B4As3P in P-43m by DFT (r2SCAN) -> magnetic moment per atom 0.00 μ_B/atom
BaNi4 in No. 147 by DFT (PBEsol) (remark: the magnetic order is undecided) -> magnetic moment per atom 0.40 μ_B/atom
PtSnSe in No. 146 by r2SCAN+rVV10 -> magnetic moment per atom 0.00 μ_B/atom
KFeSiO4 in No. 4 by r2SCAN+U+rVV10 -> magnetic moment per atom 0.00 μ_B/atom
half-Heusler NbCoSn by DFT (r2SCAN) -> magnetic moment per atom 0.00 μ_B/atom
Zn2Ge5N8 in No. 11 by DFT (r2SCAN) -> magnetic moment per atom 0.00 μ_B/atom
Sb4O4BrF3 in No. 11 by r2SCAN+rVV10 -> magnetic moment per atom 0.00 μ_B/atom
Mn6Al5Si6 in No. 25 by r2SCAN+rVV10 -> magnetic moment per atom 0.18 μ_B/atom
RbKBi2O6 in No. 123 by DFT (r2SCAN) -> magnetic moment per atom 0.00 μ_B/atom
MgSb2I2 in No. 166 by HSE06+D3 -> magnetic moment per atom 0.00 μ_B/atom
KInSb4 in No. 5 by r2SCAN+rVV10 -> magnetic moment per atom 0.00 μ_B/atom
Ti4C3N in No. 166 by DFT (r2SCAN) -> magnetic moment per atom 0.00 μ_B/atom
ZrTa5C5 in No. 12 by DFT (r2SCAN) -> magnetic moment per atom 0.00 μ_B/atom
ZrMoTeSeS2 in P-3m1 by rev-vdW-DF2 -> magnetic moment per atom 0.00 μ_B/atom
Th5In3B in No. 193 by DFT (PBEsol) -> magnetic moment per atom 0.00 μ_B/atom
HfNbONS2 in No. 4 by r2SCAN+rVV10 -> magnetic moment per atom 0.00 μ_B/atom